| Compound | System | Method | Remark | Initial-state part of the B 1s shift (relative to B bonded to 3 F in gaseous BF3) [eV] |
|---|---|---|---|---|
| bare Si(100) in the p(2×2) buckled-dimer reconstruction | B atom (in BF2; bonded to 2 F, and to Si of the surface) of reacted BF3 (split into BF2 (on Si) and F (on Si)), coverage 0.85 × 10¹⁴ cm⁻² | r2SCAN ΔSCF on r2SCAN+rVV10 geometries | not checked against measurements; other products may be lower | -1.37 |